r2SCAN+rVV10 gives the band of the symmetric C-H stretch of CH3 bonded to C (6 modes per cell) at the reacting site after the step O-H* + Hf(NEt2)4 → O-Hf(NEt2)3* + HNEt2 on α-cristobalite SiO2(101) with 4.9 single silanols per nm² (1.6 nm² cell) (remark: the product may have lower forms) a mean bond distance of the stretching bonds of 1.094 Å and a longitudinal interatomic force constant (Cartesian IFC) of the bond of 29.6 eV/Å².